According to PET-OMAD-S (machine-learned potential), Ba$_2$SH$_2$ (P$\bar{3}$m1, no. 164) (remark: without LO-TO splitting) has a highest zone-center phonon frequency of 721 cm⁻¹.
At the r2SCAN meta-GGA level, PtS (P42/m) (+1.5% biaxial strain in the (001) plane, other dimensions held) shows an energy relative to the unstrained cell of 8.210 meV/atom and a mean in-plane stress, positive in tension of 4.907 GPa.